With DFT (r2SCAN), we obtain for a C–As defect pair (C_O–As_Si) in α-quartz SiO₂ (spin magnetic moments of 1 and 0 μB in charge states +2 and +1, respectively) (remark: it has rearranged away from the named sites; the same atoms are lower as another defect; such values missed their lab check) a relaxation energy (charge +2, from the geometry of charge +1) of 1.02 eV, a Huang Rhys factor (charge +2, from the geometry of charge +1) of 26, an effective phonon energy (charge +2, along the +2/+1 configuration coordinate) of 29 meV, a relaxation energy (charge +1, from the geometry of charge +2) of 1.35 eV, a Huang Rhys factor (charge +1, from the geometry of charge +2) of 30 and an effective phonon energy (charge +1, along the +2/+1 configuration coordinate) of 38 meV.
Calculations on a shorted capacitor of polar (Pca21) Hf0.5Zr0.5O2 (001) between Mo(110) electrodes (8 cation planes thick, ordered alloy, bcc Mo strained to fit the film, abrupt single-domain model, polarization counted from cubic fluorite, with Sc in place of all the outermost cations and 1/2 O removed for each outermost cation at its top interface, polarized away from the top interface) with r²SCAN+rVV10 (remark: not checked against measurements) yield a shift of the top interface's electron barrier from the stoichiometric interface's of 0.97 eV.
With harmonic transition-state theory on rev-vdW-DF2, we obtain for the reaction Si2Cl6* → SiCl2SiCl3* + Cl* on Si-terminated tetragonal MoSi2(112) precovered with 2.4 (CH3)3CN per nm² (1.65 nm² cell) (remark: this method missed its lab check on clean surfaces' barriers; the barrier may be too low, as DFT didn't follow the whole path; may be too fast, as any rise to the separated fragments isn't counted) a log10 of the forward rate constant in s⁻¹ (200 °C) of 6.8, a log10 of the forward rate constant in s⁻¹ (300 °C) of 8.0, a log10 of the forward rate constant in s⁻¹ (400 °C) of 8.7 and a log10 of the reaction probability per collision from the gas (300 °C, if the layer doesn't block it) of -4.9.
Calculations on ZrN (Fm-3m) ([111] tensile test at a constant confining pressure of 4 GPa, other stresses relaxed, stress and strain measured from the hydrostatically compressed state) with DFT (r2SCAN) yield a transverse strain (along [1-10], at 1% tensile strain) of -0.3 %, a transverse strain (along [1-10], at 2.5% tensile strain) of -0.7 %, a transverse strain (along [1-10], at 5% tensile strain) of -1.4 %, a transverse strain (along [1-10], at 7.5% tensile strain) of -2.0 %, a transverse strain (along [1-10], at 10% tensile strain) of -2.5 % and a transverse strain (along [1-10], at 12.5% tensile strain) of -3.0 %.
Calculations on Au hopping between interstitial positions in V₂AlC (P6₃/mmc) with DFT (r2SCAN) (remark: not checked against measurements) yield a migration barrier (within the (001) plane) of 0.31 eV, a upper bound on the migration barrier (in all three dimensions) of 8.52 eV and a solution energy at the highest saddle (against bulk Au) of 3.38 eV.
Calculations on a gain peak (mostly the symmetric C-H stretch of CH2 bonded to two C) in the infrared difference spectrum (after less before, reacting groups only, field normal to the surface, 20 cm-1 line width) of the step O-H* + Ru(EtCp)(dmpd) → O-Ru(EtCp)* + Hdmpd (dmpd = 2,4-dimethylpentadienyl) on hydroxylated monoclinic HfO₂(-111) with terminal and bridging OH densities of 2.3 and 2.3 nm⁻² respectively (1.3 nm² supercell) with r²SCAN+rVV10 (remark: such values missed their lab check in r2SCAN+rVV10; the product may have lower forms) yield a harmonic wavenumber of 2994 cm-1.
Calculations on the reaction B-C + CH3OH → B-OCH3 + H-C of one molecule with one B-C bond in H-containing amorphous SiBCN (8 at.% H, simulated as Si₂₈B₂₄N₅₄C₈H₁₀) (at one 1.6 Å bond picked as typical, with the attacked B bonded to 2 N and 1 C, and the leaving C to 2 B and 2 Si at angles of 92°, 118° and 121° to the bond, with the molecule beside it, before it reacts) with r²SCAN+rVV10 (remark: the glass is a bond-switching model; other bonds change too) yield a distance from the attacked B to the leaving C of 1.60 Å, a distance from the attacked B to the molecule's O of 5.91 Å, a distance from the molecule's O to the transferred H of 0.97 Å and a distance from the leaving C to the transferred H of 5.42 Å.
Calculations on H interstitial near Si₃N₄ on both polar faces of GaN (a-Si₃N₄ on Ga-face GaN(0001), interface 1, 2.7 Å into the a-Si₃N₄, 1 N neighbours for q = +2, 1 Si for q = -1) with DFT (r2SCAN) (remark: one site in one model; the defect moves or rebonds away from this site; the H stays a proton, with its electrons on the stack's own atoms; the same calculation in HSE06 missed its lab check) yield an effective correlation energy U (charge +1) of 3.24 eV.